Task: estimate the LAK result for monoclinic KRhSeS (space group C2/m, #12) (remark: doubtful: it includes the strain energy of another functional's geometry).
Answer: enthalpy of mixing ΔH_mix from the P-3m1 end members KRhSe2 and KRhS2 11.75 meV per atom